Calculations on K4O12Zr5 in P-3m1 with r2SCAN shifted to the HSE06 gap yield a long-wavelength refractive index of 1.92, a high-frequency dielectric constant ε∞ of 3.67, a refractive index at 589 nm of 1.95, a long-wavelength Δn of 0.004, a birefringence value (Δn) at λ = 589 nm of 0.005 and an Abbe number (νd) of 36.
With r2SCAN+rVV10 shifted to the HSE06 gap, we obtain for Cl8Ga2PaTl in P2/m a long-wavelength refractive index of 1.95, a high-frequency dielectric constant ε∞ of 3.79, a refractive index at 589 nm of 2.06, a long-wavelength Δn of 0.108, a birefringence value (Δn) at λ = 589 nm of 0.152 and a direct absorption onset at α = 1 μm⁻¹ of 2.47 eV.